Rb2Si4O9 (P6_3/m), electron transport; r2SCAN + SOC; Seebeck coefficient at 600 K (doping 1e+18 per cm³): -477 μV/K; Seebeck coefficient at 600 K (doping 1e+19 per cm³): -282 μV/K; Seebeck coefficient at 600 K (doping 1e+20 per cm³): -112 μV/K
Ga3Ca3SbSi2O14 (P321), holes in the valence band; HSE06 + SOC (remark: The holes are so heavy that they may hop rather than move in bands, which the calculation assumes); Seebeck coefficient at 600 K (doping 1e+18 per cm³): 848 μV/K; Seebeck coefficient at 600 K (doping 1e+19 per cm³): 649 μV/K; Seebeck coefficient at 600 K (doping 1e+20 per cm³): 451 μV/K; Seebeck coefficient at 600 K (doping 1e+21 per cm³): 253 μV/K